Computed values

monoclinic HfO2 in #14, Mg–Cu defect pair (Mg_Hf–Cu_i), charge +2, spin 1/2, about C1 symmetry, nucleus: Hf with 7 O at 2.06 to 2.18 Å, 2.17 Å from the atom with the most spin
functional: r²SCAN on HSE06 geometries
net unpaired spin inside the atomic Voronoi polyhedron: -0.012 electrons

4H-SiC in P63mc, Mg on Si's site next to Ti on Si's site, 4H polytype, charge -1, spin 1/2, on the quasi-cubic site of Si and the quasi-cubic site of Si, about C1 symmetry, nucleus: Si with 4 C at 1.85 to 1.89 Å, 1.85 Å from the atom with the most spin, mean of 2 alike
functional: PBEsol on HSE06 geometries
net unpaired spin inside the atomic Voronoi polyhedron: 0.008 electrons

cubic GaP, S–vacancy defect pair (S_P–V_Ga), charge -1, spin 1/2, about Cs symmetry, nucleus: P with 3 Ga at 2.33 to 2.37 Å, with the most spin, mean of 2 alike
functional: PBEsol on HSE06 geometries
net unpaired spin inside the atomic Voronoi polyhedron: 0.266 electrons

ordered Hf0.5Zr0.5O2 in #7, Al–Sc defect pair (Al_Hf–Sc_Hf), polar orthorhombic phase, Hf and Zr in alternate (001) planes, charge -1, spin 1/2, about C1 symmetry, nucleus: Hf with 7 O at 2.03 to 2.31 Å, 4.81 Å from the atom with the most spin
functional: DD-PBE0 on HSE06 geometries
remark: this charge is never the stable one
net unpaired spin inside the atomic Voronoi polyhedron: 0.001 electrons